Task: estimate the r²SCAN result for NiMn3Sc2 in No. 194.
Answer: magnetic moment 0.44 μB/atom

Task: estimate the r²SCAN result for Rh4Pd3CaO12 in No. 204.
Answer: colour CIELAB (L*) 65, colour CIELAB (a*) 0.00, colour CIELAB (b*) -9 and colour CIELAB (C*) 9

Task: estimate the HSE result for Zn2Rb5FrO5 in No. 8.
Answer: computed least direct gap 2.93 eV, computed band gap with spin-orbit coupling 2.85 eV and computed least direct gap with spin-orbit coupling 2.93 eV

Q: What does r²SCAN+rVV10 give for BaSrMgSbAs in Cmc21?
A: The electron density of states mass is 0.54 m_e, the effective density of conduction states at 300 K is 1e+19 per cm³, the distance to the next conduction band is 0.66 eV, the hole mass is 0.73 m_e, the hole density of states mass is 1.0 m_e and the effective density of valence states at 300 K is 2.5e+19 per cm³.